Relaxed structures from a DFT study of atomic N adsorbed on Mo(321) precovered with 14.4 NH per nm²

They can include metastable forms and reference structures, such as a clean host or a free molecule. Learned potentials proposed many of the starting structures, and made any amorphous part.

A slab (H16Mo66N17), relaxed in rev-vdW-DF2 with the first 30 atoms held:
99
Lattice="9.9571 0 0 -1.9914 11.1768 0 0 0 25" pbc="T T F"
Mo 0 0 6
Mo 7.966 1.863 6
Mo 5.974 3.726 6
Mo 3.983 5.588 6
Mo 1.991 7.451 6
Mo 0 9.314 6
Mo 2.987 0.532 6.841
Mo 0.996 2.395 6.841
Mo 8.961 4.258 6.841
Mo 6.97 6.121 6.841
Mo 4.978 7.983 6.841
Mo 2.987 9.846 6.841
Mo 5.974 1.065 7.683
Mo 3.983 2.927 7.683
Mo 1.991 4.79 7.683
Mo 0 6.653 7.683
Mo 7.966 8.516 7.683
Mo 5.974 10.379 7.683
Mo 8.961 1.597 8.525
Mo 6.97 3.46 8.525
Mo 4.978 5.322 8.525
Mo 2.987 7.185 8.525
Mo 0.996 9.048 8.525
Mo -0.996 10.911 8.525
Mo 3.983 0.266 9.366
Mo 1.991 2.129 9.366
Mo 0 3.992 9.366
Mo 7.966 5.854 9.366
Mo 5.974 7.717 9.366
Mo 3.983 9.58 9.366
Mo 6.962 0.816 10.175
Mo 4.961 2.685 10.166
Mo 2.969 4.54 10.194
Mo 0.968 6.402 10.194
Mo -1.019 8.263 10.194
Mo 6.953 10.126 10.188
Mo 0.008 1.33 11.046
Mo 7.972 3.2 11.03
Mo 3.967 6.932 11.047
Mo 1.977 8.778 11.045
Mo -0.013 10.64 11.042
Mo 5.963 5.06 11.054
Mo 4.975 0.023 11.868
Mo 2.999 1.896 11.905
Mo 0.988 3.768 11.928
Mo 8.943 5.621 11.926
Mo 6.968 7.479 11.928
Mo 4.979 9.359 11.914
Mo 6.064 2.369 12.714
Mo 8.064 0.487 12.777
Mo 4.057 4.236 12.761
Mo 2.057 6.081 12.805
Mo 0.077 7.942 12.813
Mo 8.048 9.802 12.813
Mo 0.993 1.183 13.62
Mo 8.924 3.035 13.603
Mo 4.947 6.787 13.625
Mo 2.955 8.666 13.626
Mo 0.98 10.508 13.606
Mo 6.864 4.834 13.665
N 7.252 1.636 14.249
N 5.287 3.475 14.219
N 3.374 5.46 14.256
N 1.381 7.316 14.276
N -0.61 9.18 14.279
N 7.34 11.033 14.273
Mo 5.766 0.008 14.46
Mo 3.839 1.958 14.451
Mo 1.756 3.713 14.646
Mo -0.256 5.567 14.618
Mo 7.717 7.429 14.621
Mo 5.745 9.329 14.615
N 2.357 0.598 15.057
N 0.276 2.388 15.084
N 8.233 4.224 15.094
N 6.226 6.107 15.107
N 4.259 8.01 15.099
N 2.292 9.922 15.097
H 7.342 1.806 15.261
H 3.319 5.502 15.283
H 1.323 7.335 15.304
H -0.662 9.218 15.306
H 7.295 11.115 15.298
N 3.076 3.046 15.944
N 0.992 4.899 16.008
N -1.028 6.746 16.01
N 6.94 8.634 15.995
N 4.889 10.584 15.982
H 2.157 0.474 16.055
H 0.034 2.192 16.061
H 8.005 4.009 16.072
H 5.968 5.912 16.08
H 4.014 7.792 16.072
H 2.065 9.71 16.076
H 3.584 3.517 16.701
H 4.519 10.249 16.881
H 0.957 4.879 17.033
H -1.027 6.763 17.036
H 6.946 8.685 17.018

A slab (H16Mo66N17), relaxed in rev-vdW-DF2 with the first 30 atoms held:
99
Lattice="9.9571 0 0 -1.9914 11.1768 0 0 0 25" pbc="T T F"
Mo 0 0 6
Mo 7.966 1.863 6
Mo 5.974 3.726 6
Mo 3.983 5.588 6
Mo 1.991 7.451 6
Mo 0 9.314 6
Mo 2.987 0.532 6.841
Mo 0.996 2.395 6.841
Mo 8.961 4.258 6.841
Mo 6.97 6.121 6.841
Mo 4.978 7.983 6.841
Mo 2.987 9.846 6.841
Mo 5.974 1.065 7.683
Mo 3.983 2.927 7.683
Mo 1.991 4.79 7.683
Mo 0 6.653 7.683
Mo 7.966 8.516 7.683
Mo 5.974 10.379 7.683
Mo 8.961 1.597 8.525
Mo 6.97 3.46 8.525
Mo 4.978 5.322 8.525
Mo 2.987 7.185 8.525
Mo 0.996 9.048 8.525
Mo -0.996 10.911 8.525
Mo 3.983 0.266 9.366
Mo 1.991 2.129 9.366
Mo 0 3.992 9.366
Mo 7.966 5.854 9.366
Mo 5.974 7.717 9.366
Mo 3.983 9.58 9.366
Mo 6.953 0.811 10.185
Mo 4.957 2.674 10.172
Mo 2.97 4.543 10.189
Mo 0.976 6.41 10.184
Mo -1.017 8.272 10.187
Mo 6.952 10.127 10.191
Mo 7.965 3.194 11.032
Mo 5.964 5.053 11.041
Mo 3.982 6.924 11.039
Mo 1.98 8.784 11.045
Mo -0.009 1.34 11.053
Mo -0.014 10.648 11.054
Mo 4.966 0.02 11.915
Mo 2.989 1.9 11.913
Mo 0.989 3.773 11.916
Mo 8.948 5.622 11.887
Mo 6.97 7.47 11.917
Mo 4.971 9.35 11.924
Mo 6.048 2.334 12.743
Mo 8.057 0.48 12.799
Mo 4.039 4.215 12.757
Mo 2.067 6.096 12.78
Mo 0.09 7.964 12.787
Mo 8.048 9.82 12.795
Mo 0.994 1.205 13.63
Mo 8.918 3.075 13.617
Mo 6.849 4.815 13.649
Mo 4.95 6.753 13.619
Mo 2.977 8.628 13.617
Mo 0.985 10.508 13.625
N 7.346 1.72 14.248
N 5.296 3.515 14.198
N 3.353 5.437 14.254
N 1.289 7.224 14.279
N -0.714 9.09 14.287
N 7.358 11.043 14.269
Mo -0.245 5.58 14.483
Mo 7.705 7.416 14.457
Mo 5.749 0.01 14.618
Mo 3.846 1.949 14.606
Mo 1.767 3.751 14.618
Mo 5.74 9.305 14.62
N 2.307 0.567 15.081
N 0.279 2.425 15.087
N 8.238 4.303 15.106
N 6.262 6.105 15.094
N 4.271 7.969 15.099
N 2.28 9.846 15.088
H 7.283 1.795 15.273
H 3.339 5.492 15.281
H 1.401 7.334 15.296
H -0.707 9.271 15.299
H 7.31 11.076 15.297
N 5.002 1.193 16.004
N 2.972 3.094 15.983
N 0.891 4.992 15.988
N 7.032 8.546 15.953
N 4.985 10.482 16
H 2.088 0.389 16.068
H 0.033 2.206 16.059
H 8.01 4.074 16.079
H 6.003 5.932 16.071
H 4.023 7.761 16.074
H 2.053 9.656 16.071
H 0.546 4.66 16.898
H 6.805 8.291 16.922
H 5.084 1.285 17.022
H 3.088 3.252 16.989
H 4.991 10.5 17.026

A slab (H16Mo66N17), relaxed in rev-vdW-DF2 with the first 30 atoms held:
99
Lattice="9.9571 0 0 -1.9914 11.1768 0 0 0 25" pbc="T T F"
Mo 0 0 6
Mo 7.966 1.863 6
Mo 5.974 3.726 6
Mo 3.983 5.588 6
Mo 1.991 7.451 6
Mo 0 9.314 6
Mo 2.987 0.532 6.841
Mo 0.996 2.395 6.841
Mo 8.961 4.258 6.841
Mo 6.97 6.121 6.841
Mo 4.978 7.983 6.841
Mo 2.987 9.846 6.841
Mo 5.974 1.065 7.683
Mo 3.983 2.927 7.683
Mo 1.991 4.79 7.683
Mo 0 6.653 7.683
Mo 7.966 8.516 7.683
Mo 5.974 10.379 7.683
Mo 8.961 1.597 8.525
Mo 6.97 3.46 8.525
Mo 4.978 5.322 8.525
Mo 2.987 7.185 8.525
Mo 0.996 9.048 8.525
Mo -0.996 10.911 8.525
Mo 3.983 0.266 9.366
Mo 1.991 2.129 9.366
Mo 0 3.992 9.366
Mo 7.966 5.854 9.366
Mo 5.974 7.717 9.366
Mo 3.983 9.58 9.366
Mo 6.95 0.815 10.187
Mo 4.957 2.677 10.183
Mo 2.971 4.543 10.187
Mo 0.985 6.41 10.181
Mo -1.014 8.269 10.19
Mo 6.95 10.129 10.191
Mo -0.011 1.338 11.049
Mo 7.955 3.188 11.034
Mo 5.967 5.055 11.046
Mo 3.984 6.922 11.046
Mo 1.985 8.783 11.047
Mo -0.011 10.644 11.054
Mo 4.972 0.036 11.918
Mo 2.988 1.896 11.912
Mo 1.004 3.768 11.903
Mo -0.989 5.624 11.895
Mo 6.978 7.483 11.908
Mo 4.981 9.36 11.914
Mo 8.046 0.485 12.805
Mo 6.046 2.348 12.798
Mo 4.039 4.21 12.8
Mo 2.066 6.088 12.79
Mo 0.103 7.94 12.801
Mo 8.05 9.82 12.793
Mo 0.973 1.196 13.623
Mo 8.923 3.066 13.585
Mo 6.926 4.876 13.585
Mo 4.952 6.771 13.614
Mo 2.975 8.639 13.621
Mo 0.969 10.495 13.624
N 7.332 1.713 14.265
N 5.309 3.547 14.267
N 3.36 5.45 14.262
N 1.416 7.316 14.264
N -0.691 9.102 14.283
N 7.353 11.04 14.27
Mo 7.711 7.43 14.443
Mo 5.743 0.003 14.625
Mo 3.753 1.86 14.606
Mo 1.758 3.745 14.621
Mo -0.311 5.519 14.562
Mo 5.743 9.309 14.62
N 8.253 4.344 15.039
N 2.262 0.531 15.095
N 0.277 2.429 15.081
N 6.279 6.109 15.059
N 4.277 7.976 15.101
N 2.276 9.845 15.092
H 7.332 1.843 15.286
H 5.353 3.663 15.288
H 3.309 5.498 15.289
H 1.367 7.219 15.289
H -0.722 9.257 15.3
H 7.306 11.072 15.299
N 7.039 8.553 15.947
N 4.959 1.182 16.006
H -0.012 2.244 16.048
N 2.958 3.061 15.986
N 0.952 5.018 15.994
N 4.981 10.483 16.004
H 2.027 0.339 16.076
H 6.1 5.914 16.051
H 4.027 7.756 16.073
H 2.027 9.629 16.064
H 0.629 4.739 16.928
H 6.825 8.296 16.918
H 4.982 1.233 17.03
H 3.023 3.161 17.004
H 4.991 10.497 17.029

A slab (H16Mo66N16), relaxed in rev-vdW-DF2 with the first 30 atoms held:
98
Lattice="9.9571 0 0 -1.9914 11.1768 0 0 0 25" pbc="T T F"
Mo 0 0 6
Mo 7.966 1.863 6
Mo 5.974 3.726 6
Mo 3.983 5.588 6
Mo 1.991 7.451 6
Mo 0 9.314 6
Mo 2.987 0.532 6.841
Mo 0.996 2.395 6.841
Mo 8.961 4.258 6.841
Mo 6.97 6.121 6.841
Mo 4.978 7.983 6.841
Mo 2.987 9.846 6.841
Mo 5.974 1.065 7.683
Mo 3.983 2.927 7.683
Mo 1.991 4.79 7.683
Mo 0 6.653 7.683
Mo 7.966 8.516 7.683
Mo 5.974 10.379 7.683
Mo 8.961 1.597 8.525
Mo 6.97 3.46 8.525
Mo 4.978 5.322 8.525
Mo 2.987 7.185 8.525
Mo 0.996 9.048 8.525
Mo -0.996 10.911 8.525
Mo 3.983 0.266 9.366
Mo 1.991 2.129 9.366
Mo 0 3.992 9.366
Mo 7.966 5.854 9.366
Mo 5.974 7.717 9.366
Mo 3.983 9.58 9.366
Mo 6.951 0.825 10.197
Mo 4.967 2.672 10.168
Mo 2.986 4.535 10.211
Mo 0.983 6.401 10.189
Mo -1.015 8.26 10.19
Mo 6.948 10.136 10.191
Mo -0.01 1.323 11.043
Mo 7.949 3.186 11.041
Mo 5.971 5.071 11.037
Mo 3.976 6.934 11.044
Mo 1.989 8.779 11.039
Mo -0.015 10.637 11.041
Mo 4.979 0.049 11.887
Mo 2.975 1.877 11.898
Mo 0.977 3.753 11.917
Mo -0.992 5.615 11.916
Mo 6.978 7.499 11.908
Mo 4.984 9.359 11.915
Mo 4.061 4.164 12.704
Mo 8.02 0.529 12.81
Mo 6.004 2.467 12.789
Mo 2.073 6.057 12.798
Mo 0.094 7.924 12.804
Mo 8.017 9.805 12.809
Mo 0.968 1.163 13.615
Mo 8.96 3.033 13.621
Mo 7.028 4.913 13.565
Mo 4.97 6.713 13.6
Mo 2.978 8.652 13.609
Mo 0.959 10.439 13.587
N 3.408 5.37 14.237
N 7.199 1.7 14.305
N 1.409 7.298 14.266
N -0.643 9.145 14.266
N 7.309 11.036 14.276
Mo 5.735 0.037 14.487
Mo 3.711 1.819 14.49
Mo 1.786 3.712 14.588
Mo -0.197 5.584 14.634
Mo 7.741 7.435 14.614
Mo 5.732 9.319 14.602
N 2.263 0.483 15.053
N 0.32 2.385 15.102
N 8.273 4.255 15.078
N 6.28 6.061 15.06
N 4.276 7.963 15.071
N 2.292 9.887 15.084
H 7.382 1.82 15.31
H 3.377 5.416 15.265
H 1.369 7.33 15.295
H -0.67 9.217 15.292
H 7.277 11.103 15.303
N 3.213 2.982 15.915
H 7.993 4.079 16.049
N 1.05 4.886 15.999
H 6.054 5.801 16.026
N -0.991 6.761 16.011
H 4.028 7.747 16.044
N 6.939 8.624 15.982
N 4.887 10.565 15.972
H 2.079 0.343 16.052
H 0.07 2.189 16.079
H 2.061 9.65 16.057
H 3.233 3.03 16.939
H 4.556 10.252 16.893
H 1.051 4.864 17.026
H -0.98 6.806 17.036
H 6.924 8.648 17.008
